Ti3Cr2N5 (R-3m)
functional: vdW-DF2
remark: not the ground state; doubtful: it includes the strain energy of another functional's geometry
formation energy: -1.42 eV/atom

PdTeSe (P3m1)
functional: WC
density of states within about 0.4 eV of the Fermi level: 0.438 states/eV per atom

HfZrO4 (I41/a), (110) surface, 5.3 Å film
functional: MACE-MPA-0+D3(BJ) (machine-learned potential)
surface energy: 1.84 J/m2

ordered W0.5Mo0.5GeSi (010) surface (Amm2), 9.3 Å slab
functional: PBE+rVV10L
remark: doubtful: it includes the strain energy of another functional's geometry
surface energy: 2.19 J/m2

gamma-TiAl (P4/mmm), (110) surface, 8.0 Å film
functional: DFT (r2SCAN)
surface energy: 1.81 J/m2

Al2NP (P3m1)
functional: DFT (PBE)
volume: 15.3 Å³/atom

ordered Cs0.25K0.75Cl (Pm-3m)
functional: DFT (PBE)
remark: doubtful
hole mass (harmonic mean over directions): 1.401 m_e

1T-platinum diselenide, -1.5% biaxial strain in the (0001) plane
functional: PBE+D3(BJ)
lattice constant a: 3.715 Å
lattice constant c: 4.925 Å
measured: unstrained PtSe2 (trigonal, C6, P-3m1): a = 3.724, c = 5.062 Å